Formula, Symmetry, Case, Method, Surface energy [J/m^2]
wurtzite CdTe(11-20) slab, -, 4.6 Å thin film, PBEsol+D3, 0.4
chalcostibite CuS2Sb(100) slab, #62, 12.0 Å thin film, r²SCAN+rVV10, 0.6